First-principles data

Calculations on AuIn [Pnma] (+3.6% uniaxial strain along [100], other dimensions held) with PBEsol (remark: doubtful) yield an elastic strain energy of 9.369 meV per atom.
With MACE-MPA-0 (machine-learned potential), we obtain for Mn₅CoPd₃Pt [P4mm] a G_Hill of 51.82 GPa, a Young's modulus E in the Hill approximation of 140.1 GPa, a polycrystalline Poisson's ratio ν (Hill average) of 0.352, a vL (polycrystal) of 4.851 km s⁻¹, a shear sound speed (polycrystalline) of 2.317 km s⁻¹ and a θD from the mean sound velocity of 317.5 K.
Calculations on LuOH [R-3m] with PBEsol yield a single-crystal elastic constant C33 of 191.4 GPa, a single-crystal elastic constant C44 of 66.79 GPa, a polycrystalline Poisson's ratio ν (Hill average) of 0.286, a vL (polycrystal) of 4.778 km s⁻¹, a shear sound speed (polycrystalline) of 2.616 km s⁻¹ and a θD from the mean sound velocity of 384.3 K.
With r2SCAN, we obtain for Ag₃HfF₇ [Cm] (-2.4% uniaxial strain along [100]) a maximum first-shell bond length around silver of 2.935 Å and a mean lateral strain ε_lat of 1.032 %.
Calculations on Cs2MnF5 [P4/mmm] (+0.5% biaxial strain in the (001) plane) with HSE06 (remark: not the ground state) yield a magnetic moment of 0.5 Bohr magnetons per atom.
With HSE06+BSE, we obtain for TeSe₃O₈ [Pm] (-1% uniaxial strain along [010]) a median photon energy of the optical transitions of 6.385 eV.
Calculations on Hf3SSe3Te2 [Cm] with LDA yield a N(E) within ~0.2 eV of EF of 0.096 states/eV per atom.
With r2SCAN, we obtain for Cu2ZnSiSe4 [Pmn21] a photon energy at which the absorption coefficient reaches 10 μm⁻¹ of 2.564 eV, a R(589 nm) of 27.21 %, a refractive index at a wavelength of 589 nm of 3.161, a k (589 nm) of 0.235, a refractive index at a wavelength of 193 nm of 2.252 and a k (193 nm) of 1.980.
With LDA, we obtain for Cs [Im-3m] a single-crystal elastic constant C44 of 4.05 GPa and a polycrystalline Poisson's ratio ν (Hill average) of 0.289. In experiments on it, the C44 is 1.44 GPa (bcc, single crystal, 280 K) and the Poisson's ratio is 0.295.
Calculations on Ti₁₂AlSi₅C₆ [P-62m] with PBEsol yield a N(E) within ~0.4 eV of EF of 0.370 states/eV per atom.
With r2SCAN, we obtain for Ni₂Pd₂Si [Cmmm] a N(E) within ~0.2 eV of EF of 0.639 states/eV per atom.
Calculations on AuIn₂ [I4/mcm] with MACE-MPA-0 (machine-learned potential) yield a ΔEf of -0.2 eV per atom. Experiment gives AuIn2 (Fm-3m) a formation enthalpy of -18 kcal/mol (298.15 K).